DFT results

At the r2SCAN+rVV10 level, a freestanding (001)-oriented monoclinic Hf0.5Zr0.5O2 (P21/c) thin film with a thickness of 6 cation layers (planes alternating Hf and Zr, 2×1 in-plane supercell, unpassivated, 1 Ba substituting Hf plus 1 O vacancy per 53 Å² surface cell, dopants mid-film) (remark: not checked against measurements) shows an avg. effective CN of Ba of 6.9, an average bond length around barium of 2.577 Å, an average net Bader charge per Ba atom of 1.55 e, a closest Ba-to-O-vacancy distance of 2.40 Å and a mean change in the vectors of bonds distant from the dopant sites of 0.14 Å.